Calculated properties

| Compound | Space group | System | Functional | Result | experiment |
|---|---|---|---|---|---|
| high quartz (silicon(IV) oxide) | - | - | DFT-r2SCAN | min. optical phonon freq. at Γ (imag. as negative) -74.08 cm-1; mean electronic dielectric constant ε_∞ 2.274; n_∞ (orientational average) 1.508; Δn (n_e − n_o) 0.007 | refractive index 1.54 (high (β) quartz, at 589 nm, mean over directions, high-temperature form), size of the birefringence 0.007 (high quartz, at 589 nm); SiO2 (amorphous): electronic permittivity 2.25 |
| GeSSe | - | nanosheet | PW91 | min. optical phonon freq. at Γ (imag. as negative) 120.7 cm-1 | - |
| orthorhombic SnWO5 | Pmc2_1, No. 26 | uniaxial ε_[001] = +2%, ε_⊥ = 0 | DFT-r2SCAN | min. optical phonon freq. at Γ (imag. as negative) 38.80 cm-1; mean electronic dielectric constant ε_∞ 3.520; n_∞ (orientational average) 1.876 | - |
| half-Heusler HfPtGe | F-43m, No. 216 | - | PET-OMat-S (machine-learned potential) | min. optical phonon freq. at Γ (imag. as negative) 161.1 cm-1 | - |
| VSe2 | - | sheet, +1% biaxial strain in its plane | DFT-PBEsol | min. optical phonon freq. at Γ (imag. as negative) 120.4 cm-1 | - |
| trigonal ordered Cd0.5Hg0.5Se | P3m1, No. 156 | - | PET-OMat-S (machine-learned potential) | min. optical phonon freq. at Γ (imag. as negative) 28.84 cm-1 | - |
| trigonal CdSiSb2 | P3m1, No. 156 | - | DFT (LDA) | min. optical phonon freq. at Γ (imag. as negative) 30.90 cm-1 | - |
| orthorhombic Al4P3Bi | Amm2, No. 38 | - | DFT-PBE | min. optical phonon freq. at Γ (imag. as negative) 39.46 cm-1 | - |
| orthorhombic Na2LiS3 | Amm2, No. 38 | - | PET-OMat-S+D3(BJ) (machine-learned potential) | min. optical phonon freq. at Γ (imag. as negative) -89.69 cm-1 | - |
| TaSi | P63/mmc | - | DFT-r2SCAN | min. optical phonon freq. at Γ (imag. as negative) 71.80 cm-1 | - |
| CuPt-ordered Ga0.5Al0.5As | - | -1.5% axial strain in the [0001] direction | PET-OMat-S+D3(BJ) (machine-learned potential) | min. optical phonon freq. at Γ (imag. as negative) 57.64 cm-1 | - |
| hexagonal boron nitride | P-6m2, No. 187 | - | vdW-DF2 | min. optical phonon freq. at Γ (imag. as negative) 34.81 cm-1 | - |
| trigonal ordered Mg0.5Cd0.5Te | P3m1, No. 156 | - | PET-MAD-S 1.6 (machine-learned potential) | min. optical phonon freq. at Γ (imag. as negative) 36.84 cm-1 | - |
| hexagonal close-packed nickel | - | +1.6% axial strain in the [1-100] direction | DFT-PBEsol | min. optical phonon freq. at Γ (imag. as negative) 142.2 cm-1 | - |
| tetragonal Y2PtZn | P4/mmm, No. 123 | biaxial ε_∥ = +1%, (001) plane | DFT-PBEsol | min. optical phonon freq. at Γ (imag. as negative) 82.58 cm-1 | - |
| trigonal ordered K1.5Na0.5SO4 | P-3m1, No. 164 | at p = 2.5 GPa | DFT-PBEsol | min. optical phonon freq. at Γ (imag. as negative) 50.04 cm-1; mean electronic dielectric constant ε_∞ 2.438; n_∞ (orientational average) 1.562; Δn (n_e − n_o) 0.018 | K1.5Na0.5SO4 (glaserite, P-3m1) at ambient pressure: refractive index 1.4901 (single crystal, at 589 nm, in the basal plane), size of the birefringence 0.006 |
| MgBeZn2S4 | R3m | - | PET-MAD-S 1.6 (machine-learned potential) | min. optical phonon freq. at Γ (imag. as negative) 59.08 cm-1 | - |
| cubic NaBaTiBiO6 | F-43m, No. 216 | - | DFT-PBE | min. optical phonon freq. at Γ (imag. as negative) -97.74 cm-1 | - |
| rhombohedral TaWMoN3 | R3, No. 146 | - | DFT-PBE | min. optical phonon freq. at Γ (imag. as negative) 154.0 cm-1 | - |
| rhombohedral ordered Cd0.5Hg0.5Se0.5Te0.5 | R3m, No. 160 | - | PET-OMat-S (machine-learned potential) | min. optical phonon freq. at Γ (imag. as negative) 27.77 cm-1 | - |
| rhombohedral zinc germanium dinitride | R-3m, No. 166 | biaxial ε_∥ = +0.5%, (10-10) plane | PET-OMAD-S (machine-learned potential) | min. optical phonon freq. at Γ (imag. as negative) 88.40 cm-1 | - |
| K3Sb2Cl9 | P321 | - | PET-OMAD-S (machine-learned potential) | min. optical phonon freq. at Γ (imag. as negative) -48.05 cm-1 | - |
| hcp Hf | P63/mmc | - | DFT-PBEsol | min. optical phonon freq. at Γ (imag. as negative) 79.75 cm-1 | - |
| hexagonal TiMoN2 | P6_3/mmc, No. 194 | at p = 4 GPa | SevenNet-l3i5 (machine-learned potential) | min. optical phonon freq. at Γ (imag. as negative) -153.1 cm-1 | - |